DFT results

formula, space group, case, method, result
NaLiHgF6, "P312, #149", -, LDA, lowest optical phonon frequency at Γ (imaginary shown as negative) 69.72 cm⁻¹
VTl2F4, I4/mmm, +1.6% biaxial strain in the (001) plane, PET-OMat-S (machine-learned potential), lowest optical phonon frequency at Γ (imaginary shown as negative) 28.64 cm⁻¹
Ba5MgS6, "C2/m, #12", -, r²SCAN+D3(BJ)-ATM, lowest optical phonon frequency at Γ (imaginary shown as negative) -44.51 cm⁻¹; average high-frequency dielectric constant 4.611; mean long-wavelength refractive index 2.147
Ta7Mo, "Cmmm, #65", -1.6% (010) biaxial strain, GGA-PBEsol, lowest optical phonon frequency at Γ (imaginary shown as negative) 99.06 cm⁻¹